Calculated properties

DFT-PBE run on Mn7Ni6Ga13 (R-3m) finished: a-axis lattice constant = 12.55 Å, unit cell dimension c = 7.773 Å
GFN1-xTB (tight binding) run on wurtzite InAs (P63mc) finished: C44 = 11.30 GPa, isotropic Poisson ratio (VRH) = 0.373, Vickers hardness predicted by an empirical model = 2.216 GPa, polycrystalline longitudinal sound velocity = 3.599 km/s, transverse elastic wave velocity in the polycrystal = 1.618 km/s, Debye temperature (elastic) = 178.7 K; vs experiment: InAs (F-43m): Poisson's ratio 0.3, longitudinal speed of sound 4.35 km/s, transverse speed of sound 2.35 km/s; InAs (sphalerite, F-43m): microindentation hardness 330 kgf/mm², Debye temperature 249 K (0 K)
DFT-PBE run on Al3PAsSb (Cm), biaxially strained by +3% in the (001) plane finished: cell volume per atom = 25.6 A^3/atom
DFT-PBE run on Mg3ZnO4 (P-43m), biaxially strained by -1.5% in the (001) plane finished: ρ = 3.466 g/cm3, nearest-neighbor distance averaged over all atoms = 1.986 Å, minimum first-shell distance around O = 1.982 Å, longest center-to-vertex distance in the O coordination polyhedron = 2.013 Å, strain component in the direction normal to (001) = 2.054 %